DFT results

- Mg₂AlIn₃Te₈ in C2, No. 5: hybrid DFT (HSE06) mean distance from Al to its 4 nearest neighbours 2.654 Å, mean distance from In to its 4 nearest neighbours 2.823 Å
- Ga₄Al₅InP₄Sb₆ in Cm, No. 8: DFT (r2SCAN) mean distance from Al to its 4 nearest neighbours 2.555 Å, mean distance from In to its 4 nearest neighbours 2.734 Å
- Bi₂AlGaO₆ in Pcc2, No. 27: DFT (r2SCAN) mean distance from Al to its 4 nearest neighbours 1.783 Å
- In₆AlGa₃P₁₀ in Pm, No. 6: DFT-PBEsol mean distance from Al to its 4 nearest neighbours 2.413 Å, mean distance from Ga to its 4 nearest neighbours 2.413 Å
- AlIn₃Ga₆P₁₀ in P1, No. 1: hybrid DFT (HSE06) mean distance from Al to its 4 nearest neighbours 2.374 Å
- InAlGa₃P₃As₂ in Cm, No. 8: hybrid DFT (HSE06) mean distance from Al to its 4 nearest neighbours 2.430 Å, mean distance from Ga to its 4 nearest neighbours 2.413 Å
- In₂Al₂Se₃Te in Pm, No. 6: r²SCAN+D3(BJ) mean distance from Al to its 4 nearest neighbours 2.517 Å
- Ca₂Ni₄AlGa₃ in C222, No. 21: DFT-PBEsol mean distance from Al to its 4 nearest neighbours 2.413 Å
- In₆AlGaSe₆S₂ in P1, No. 1: HSE06+D3 mean distance from Al to its 4 nearest neighbours 2.503 Å
- ordered In₀.₅Al₀.₅P in Cm, No. 8: DFT (r2SCAN) mean distance from Al to its 4 nearest neighbours 2.394 Å
- ordered Ga₀.₄Al₀.₆P in Cm, No. 8: DFT (r2SCAN) mean distance from Al to its 4 nearest neighbours 2.366 Å
- La₂Ru₂Al in C2/c, No. 15: DFT (r2SCAN) mean distance from Al to its 4 nearest neighbours 2.588 Å
- Al₅GaSi₆P₆ in Cm, No. 8: hybrid DFT (HSE06) mean distance from Al to its 4 nearest neighbours 2.380 Å, mean distance from Ga to its 4 nearest neighbours 2.397 Å
- Ag2Zn2AlGaTe6 in P1: hybrid DFT (HSE06) mean distance from Al to its 4 nearest neighbours 2.643 Å
- GaAlIn₃BP₆ in Cm, No. 8: hybrid DFT (HSE06) mean distance from Al to its 4 nearest neighbours 2.330 Å, mean distance from In to its 4 nearest neighbours 2.530 Å
- In₂AlGa₂P₄As in Cm, No. 8: DFT (r2SCAN) mean distance from Al to its 4 nearest neighbours 2.387 Å, mean distance from Ga to its 4 nearest neighbours 2.397 Å